Simulation summary

According to DD-PBE0 on HSE06 geometries, the F_{O}–Ge_{La} pair in hexagonal La2O3 (charge +1, spin 1/2, on the O site with 6 La at a mean 2.73 Å, about Cs symmetry, nucleus: La with 7 O at 2.34 to 2.70 Å, 3.48 Å from the atom with the most spin) (remark: this charge is never the stable one; the isotropic part lacks core polarization) has a ¹³⁹La Fermi contact hyperfine coupling of 16.1 MHz and an anisotropic ¹³⁹La hyperfine coupling constant b (A∥ = a + 2b) of 0.61 MHz.